Calculated properties

We ran r²SCAN+SOC on lutetium replacing yttrium (Lu_Y) in Ca-Y-Al compound CaY2Al9 (space group #166) (substituted fraction x = 1/8) and found that its density of electronic states g(E) within roughly 0.4 eV on either side of the Fermi level is 0.421 states/eV per atom.
When hafnium replacing lanthanum (Hf_La) in lanthanum zinc aluminum silicide LaZnAl2Si (space group #107) (substituted fraction x = 1/9) is calculated with mBEEF, the density of electronic states g(E) within roughly 0.4 eV on either side of the Fermi level is 0.449 states/eV per atom.